First-principles data

r²SCAN gives a Ti-on-Hf substitution (Ti_Hf) in orthorhombic MgHfB4 (space group Pmmm) (x_Ti = 25%) a density of states within about 0.4 eV of the Fermi level of 0.216 states/eV per atom.
optB88-vdW gives a Br-on-S substitution (Br_S) (site 4 of 4) in triclinic Sn2S2SeTe (space group P1) (1 in every 8 substituted) a density of states within about 0.4 eV of the Fermi level of 0.252 states/eV per atom.
GGA-PBEsol gives Cu substituting for Ni in NiAl2O4 (space group Fd-3m) (1 in 4) a density of states within about 0.4 eV of the Fermi level of 0.423 states/eV per atom, a spin polarisation near the Fermi level of -89.83 %, a net spin moment of the cell of 7 μB and a largest spin moment on one atom of 1.558 μB.
GGA-PBEsol gives N substituting for O (site 2 of 5) in W3ReO12 (space group P4/mmm) (1 in 24) (remark: doubtful: the average over energy may be far from the value at the Fermi level itself, and can even change the other way) a density of states within about 0.4 eV of the Fermi level of 0.152 states/eV per atom.
GGA-PBEsol gives a C-on-N substitution (C_N) (site 2 of 3) in monoclinic HfZr4N5 (space group C2/m) (1 in every 15 substituted) a density of states within about 0.4 eV of the Fermi level of 0.306 states/eV per atom.
vdW-DF-cx gives Si2CGe (space group Pmm2) a density of states within about 0.4 eV of the Fermi level of 0.093 states/eV per atom.
WC gives fluorite-type Al2Cu a density of states within about 0.4 eV of the Fermi level of 0.272 states/eV per atom.
PW91 gives trigonal Pt2HgTe3 (space group P-3m1) a density of states within about 0.4 eV of the Fermi level of 0.243 states/eV per atom.